Simulation summary

- GaLuTe3 (Cmc21, #36): PET-OMat-S+D3(BJ) (machine-learned potential) V/N 32.0 Å³/atom
- RbVBr6 (C2/m), on the lattice of RbVCl6: HSE06 (remark: doubtful) calculated energy gap 1.19 eV
- Hf2Sc2O7 (C2/m, #12): HSE06 calculated direct gap Eg,dir 6.201 eV, direction-averaged hole mass mh (harmonic mean) 1.923 m₀
- Ga7PAs6 (I-4m2), on the lattice of Ga7PSb6: HISS calculated direct gap Eg,dir 0.264 eV